{"formula": "AlB3N4", "sg": "Imm2", "case": "at 4.5 GPa", "xc": "DFT-LDA", "remark": "doubtful", "hole mass (harmonic mean over directions) [m_e]": 1.095}
{"formula": "trigonal InGaN2", "sg": "No. 156", "case": "+1.5% uniaxial strain parallel to [1-100]", "xc": "GGA-PBEsol", "remark": "doubtful: the gap is so narrow that the bands may be inverted", "hole mass (harmonic mean over directions) [m_e]": 0.125}
{"formula": "monoclinic YNbO4", "sg": "No. 4", "xc": "r²SCAN", "hole mass (harmonic mean over directions) [m_e]": 1.768}
{"formula": "monoclinic PbGeSSe", "sg": "No. 6", "xc": "LAK", "hole mass (harmonic mean over directions) [m_e]": 0.246}